Task: estimate the PBEsol result for rhombohedral N8Sn5Zr (space group R-3m).
Answer: directional harmonic mean hole mass ⟨1/mh*⟩⁻¹ 0.796 m_0, Hill shear modulus 91.66 GPa, Young's modulus E in the Hill approximation 235.0 GPa, elastic stiffness c11 326.2 GPa and elastic stiffness c12 119.2 GPa

Q: What does r2SCAN give for monoclinic CaGeSe2 (space group Pm)?
A: The directional harmonic mean hole mass ⟨1/mh*⟩⁻¹ is 0.282 m_0.

Q: What does r2SCAN give for monoclinic InN6Sc2Y3 (space group C2/m)?
A: The directional harmonic mean hole mass ⟨1/mh*⟩⁻¹ is 0.484 m_0.

Task: estimate the MS1 result for tetragonal AsP2RbZn4 (space group P4/mmm) (remark: doubtful: the gap is so narrow that the bands may be inverted).
Answer: directional harmonic mean hole mass ⟨1/mh*⟩⁻¹ 0.291 m_0

Q: What does r²SCAN+rVV10 give for triclinic ClFPtTe (space group P-1) (remark: doubtful)?
A: The directional harmonic mean hole mass ⟨1/mh*⟩⁻¹ is 1.756 m_0.

Q: What does LMBJ give for KInS2 (space group I-4m2)?
A: The directional harmonic mean hole mass ⟨1/mh*⟩⁻¹ is 1.545 m_0.

Task: estimate the r2SCAN result for Na2MoOF5 (space group I4mm) (remark: doubtful).
Answer: directional harmonic mean hole mass ⟨1/mh*⟩⁻¹ 5.441 m_0

Q: What does TASK give for monoclinic ordered Ga0.25Al0.75As0.5P0.25Sb0.25 (space group Pm)?
A: The directional harmonic mean hole mass ⟨1/mh*⟩⁻¹ is 0.277 m_0.

Q: What does TASK give for tetragonal Ag2Lu2O5Se2Sr3 (space group I4/mmm)?
A: The directional harmonic mean hole mass ⟨1/mh*⟩⁻¹ is 0.944 m_0.

Task: estimate the LAK result for tetragonal O4Rb2Te (space group I4/mmm).
Answer: directional harmonic mean hole mass ⟨1/mh*⟩⁻¹ 2.312 m_0

Task: estimate the HISS result for orthorhombic OSiSr3 (space group Imma).
Answer: directional harmonic mean hole mass ⟨1/mh*⟩⁻¹ 0.151 m_0

Q: What does PBEsol give for tetragonal Ba5Bi2OS (space group P4/mmm)?
A: The directional harmonic mean hole mass ⟨1/mh*⟩⁻¹ is 0.164 m_0, the Hill shear modulus is 21.17 GPa, the Young's modulus E in the Hill approximation is 53.24 GPa, the elastic stiffness c11 is 69.51 GPa and the elastic stiffness c12 is 19.25 GPa.

Q: What does optB88-vdW give for tetragonal AsBrCaMg (space group P4/nmm)?
A: The directional harmonic mean hole mass ⟨1/mh*⟩⁻¹ is 0.968 m_0.

Q: What does r2SCAN give for monoclinic Fr2I5Na3 (space group C2/m) (remark: doubtful)?
A: The directional harmonic mean hole mass ⟨1/mh*⟩⁻¹ is 1.142 m_0.

Task: estimate the r2SCAN result for triclinic ordered Cs0.25K0.75HO (space group P1) (remark: doubtful).
Answer: directional harmonic mean hole mass ⟨1/mh*⟩⁻¹ 2.900 m_0

Q: What does LDA give for monoclinic HgMgSSe2Zn (space group Cc) (remark: doubtful)?
A: The directional harmonic mean hole mass ⟨1/mh*⟩⁻¹ is 0.248 m_0.